Calculated properties

HSE run on Sr3Si2As4 (001) surface (space group C2/c, monoclinic), 6.2-Å-thick slab finished: electron affinity = 2.81 eV
r²SCAN run on ordered In0.5Al0.5P0.5As0.5 (100) surface (space group Pmn21, orthorhombic), 6.1-Å-thick slab finished: electron affinity = 4.66 eV
GAM run on TlO3Cl (space group R3m), (11-20) surface, 6.0 Å film finished: electron affinity = 2.15 eV
r²SCAN run on melilite-type CuBa2Ge2O7 (100) surface, 12.7-Å-thick slab finished: electron affinity = 3.78 eV
r²SCAN run on MgSrGe (100) surface (space group Pnma, orthorhombic), 7.8-Å-thick slab finished: electron affinity = 3.29 eV
vdW-DF3-opt1 run on YScIn2N4 (space group I-4m2), (100) surface, 11.8 Å film finished: electron affinity = 3.35 eV
LDA run on SiBiTe3 (space group P-31m), sheet, 2 layers finished: electron affinity = 4.15 eV
GGA-PBEsol run on InAuTe2 (001) surface (space group I-42m, tetragonal), 20.7-Å-thick slab finished: electron affinity = 4.26 eV
HSE run on ordered In0.4Ga0.6As0.6Sb0.4 (100) surface (space group Imm2, orthorhombic), 8.5-Å-thick slab finished: electron affinity = 3.72 eV
GGA-PBEsol run on ordered Hg0.4Zn0.6S0.8Se0.2 (100) surface (space group I-4m2, tetragonal), 7.9-Å-thick slab finished: electron affinity = 4.39 eV
HISS+SOC run on Ba2Se3 (110) surface (space group I41md, tetragonal), 10.7-Å-thick slab finished: electron affinity = 3.13 eV
r²SCAN run on TiHf2S4Se2, two-dimensional crystal finished: electron affinity = 5.49 eV
r2SCAN+D3(BJ) run on plutonium(III) bromide (space group Cmcm, orthorhombic), two-dimensional crystal, 2 ML finished: electron affinity = 5.45 eV
rSCAN run on SiN2 (001) surface (space group Pa-3, cubic), 11.1-Å-thick slab finished: electron affinity = 2.32 eV
HSE run on LaCsSTe (11-20) surface (space group R3m, rhombohedral), 8.9-Å-thick slab finished: electron affinity = 1.81 eV
r2SCAN+SOC run on SrHN (110) surface (space group I4mm, tetragonal), 7.9-Å-thick slab (remark: doubtful: this method may have relaxed the cell to another structure than the given one) finished: electron affinity = 1.09 eV
GGA-PBEsol run on SbSeCl, substitutional iodine on the chlorine site (ICl) in a sheet, on 1 of 12 sublattice sites (remark: doubtful) finished: electron affinity = 4.52 eV
r2SCAN+D3(BJ) run on strontium pyroniobate (110) surface (space group C2/m, monoclinic), 5.6-Å-thick slab finished: electron affinity = 2.25 eV
optB88-vdW run on Ca3W2N6, (101) film, about 8 Å thick (on the ordered crystal's own axes) finished: electron affinity = 3.61 eV
LDA run on SnTeS4 (space group P2/m, monoclinic), two-dimensional crystal, 2 ML finished: electron affinity = 5.40 eV
PBEsol+D3(BJ) run on cesium diiodobromide (001) surface (space group Pnma, orthorhombic), 14.5-Å-thick slab finished: electron affinity = 3.99 eV
GGA-PBEsol run on HgCd2S3 (010) surface (space group Cmc21, orthorhombic), 10.8-Å-thick slab finished: electron affinity = 4.71 eV
PBEsol+D3(BJ) run on Ga3NP2 (100) surface (space group I-4m2, tetragonal), 5.5-Å-thick slab finished: electron affinity = 4.80 eV
r²SCAN run on W2Ca2N5 (110) surface (space group C2/m, monoclinic), 14.0-Å-thick slab finished: electron affinity = 1.63 eV